First-principles data

With PBE, we obtain for the (001) face of stishovite (silica) (9.4 Å slab) an electron affinity (EA) of 4.1 eV. Experiment gives SiO2 (phase not stated) an electron affinity of 0.9 eV. With revPBE, we obtain for the (11-20) surface of Sn2SeTe in R-3m (4.3 Å film) an electron affinity (EA) of 3.6 eV.